## MgBi2O6 [C2/m]
HISS+SOC results
lowest Γ-point phonon frequency excluding acoustic modes (imaginary reported as negative): -143.4 1/cm

## monoclinic Al5AsGaP5 [Cm]
r2SCAN+D3(BJ) results
calculated band gap: 1.80 eV

## monoclinic As2PdPtSr2 [Pc]
HSE06 results
remark: without LO-TO splitting
highest Γ-point phonon frequency: 218 1/cm

## monoclinic Cd2Cu4GeS8Si [Pm]
WC results
remark: doubtful: it includes the strain energy of another functional's geometry
E_form: -0.49 eV atom⁻¹